Computed values

Calculations on Al₅Be₄B₁₁O₂₈ (P2, No. 3) with DD-r²SCANH yield an Eg^dir − Eg (DD-r2SCANH) of 0.00 eV.

With r²SCAN+rVV10, we obtain for copper thiophosphate (Cu₃PS₄) (Pmn2₁, No. 31) a computed band gap Eg of 1.38 eV.

Calculations on L12 ZnPt₃ (Pm3̄m, No. 221) with PBE yield a formation enthalpy of -0.32 eV atom⁻¹.

With r2SCAN, we obtain for strontium pyroantimonate weberite a net spin moment of 0.00 μB per atom.

Calculations on the (110) surface of Sc5CO4 (I4/m) with r2SCAN yield a workfunction of 2.68 eV.

With HSE (33% exact exchange), we obtain for GaN:Mg (N_Mg = 10^18.2 cm⁻³, T_growth = 1100 °C, anion share = 0.9) an acceptor level measured from the valence-band edge of 0.461 eV.

Calculations on lutetium(III) telluride (Lu₂Te₃) (R3̄, No. 148) with r²SCAN+rVV10 yield a net spin moment of 0.00 μB per atom.

With r2SCAN, we obtain for Sn₂Sc (I4₁/amd, No. 141) a crystallographic density Dx of 6.64 g/cm^3, a cohesive energy per atom of 3.99 eV atom⁻¹ and a total DOS at the Fermi energy of 0.475 per eV per atom.